DFT results

crystal; space group; functional; remark; result
I4/mmm Ba4As2O(001) on I-42m Cu2ZnGeSe4(001); -; r²SCAN+rVV10 with HSE06 band edges; -; "valence offset (film less substrate) 0.879 eV; conduction offset (film less substrate) 1.22 eV"
ScSb(100) grown on ScPt(110); -; r²SCAN+rVV10; -; "work of separation 1.62 J/m²; shortest distance across 2.69 Å; contact potential 0.558 eV"
CoSi2(111)/CeO2(111) interface; -; r²SCAN+rVV10 with HSE06 band edges; this method failed a lab check: a barrier's change between two metals on one substrate; "electron barrier 0.740 eV; hole barrier 2.74 eV"
a-Sn0.8Hf0.2O1.22N0.52/GaN stack; -; DFT (r2SCAN); a learned potential made the glass; insulator density 6.53 g/cm³
W(110) on TaC(001) (rock salt structure); -; r²SCAN+rVV10; -; "work of separation 3.99 J/m²; work of adhesion (at most twice the metal's surface energy) 3.99 J/m²; contact angle 88.9 degrees; spacing 1.51 Å"
Os(0001) on LaAlO3(10−10) (rhombohedral perovskite structure); -; r²SCAN+rVV10; -; spacing 2.01 Å
La3TaO7(001) grown on LiC(011); -; r²SCAN+rVV10; -; "work of separation 1.79 J/m²; shortest distance across 1.92 Å; interface dipole 0.302 eV"
PdTe2(0001)/BaZnO2(10-10) interface; -; r²SCAN+rVV10 with HSE06 band edges; this method failed a lab check: a barrier's change between two metals on one substrate; "electron barrier 1.55 eV; hole barrier 2.43 eV"
ML Bi2Te3 in contact with In(101); -; r²SCAN+rVV10; -; "unrelaxed work of separation 0.455 J/m²; spacing 3.10 Å; work function of the contact 3.94 eV; change of vacuum level on adding the sheet 0.333 eV"
I4/mmm Sr4As2O(001) on Fd-3m Si(100); -; r²SCAN+rVV10; -; "work of separation 1.21 J/m²; shortest distance across 2.37 Å; interface dipole -1.93 eV"
SrBiO3(10-1) grown on FeSi(110); -; r²SCAN+rVV10; -; "work of separation 3.11 J/m²; shortest distance across 1.63 Å; interface dipole -1.58 eV"
LaSF(101) grown on CuInSe2(110), fit 3; -; r²SCAN+rVV10; -; "work of separation 0.617 J/m²; shortest distance across 2.28 Å; interface dipole -0.449 eV"
CdZnTe2(100) [zincblende (110)] on top of ScPtSb(110); -; r²SCAN+rVV10 with HSE06 band edges; -; "valence offset (film less substrate) -1.48 eV; conduction offset (film less substrate) -0.731 eV"
Ba2ZnN2(001) on top of SrS(100); -; r²SCAN+rVV10 with HSE06 band edges; -; "valence offset (film less substrate) 0.824 eV; conduction offset (film less substrate) -1.41 eV"
RbYS2(10-14) grown on Ag2SiO3(011); -; r²SCAN+rVV10; -; "work of separation 1.25 J/m²; shortest distance across 2.25 Å; interface dipole -0.840 eV"
CSn3Zr5; P6_3/mcm; DFT (r2SCAN); -; bulk modulus 120 GPa